Computed values

SiHCH3 adsorbed on the (010) surface of NiSi with mixed Ni/Si termination (lattice parameters b < a < c) / r2SCAN+rVV10//rev-vdW-DF2 (remark: the same calculation in rev-vdW-DF2 missed its lab check; some starts fell apart, so it may be short-lived) / formation energy referenced to gas-phase CH4, SiH4 and H2: -1.24 eV